Simulation summary

Task: estimate the r2SCAN meta-GGA result for Ge on As's site at the As core of the 30° Shockley partial in BAs [F-43m] (Burgers vector 1/6⟨112⟩, line along ⟨110⟩, glide plane (111), core structure: glide set, with its core atoms paired along the line, one defect per 13.5 Å of line).
Answer: nearest-neighbor distance of Ge in bulk, q = -1 2.07 Å and net charge on the germanium atom from Löwdin population analysis, for the bulk defect with total charge -1 0.41 e

Task: estimate the r2SCAN meta-GGA result for Ge_Ga substitutional defect at a 30° Shockley partial with Ga core in GaAs (gallium monoarsenide) [F-43m] (Burgers vector 1/6⟨112⟩, line along ⟨110⟩, glide plane (111), core structure: glide set, with its core atoms paired along the line, one defect per 16.0 Å of line).
Answer: nearest-neighbor distance of Ge in bulk, q = +1 2.46 Å and net charge on the germanium atom from Löwdin population analysis, for the bulk defect with total charge +1 0.25 e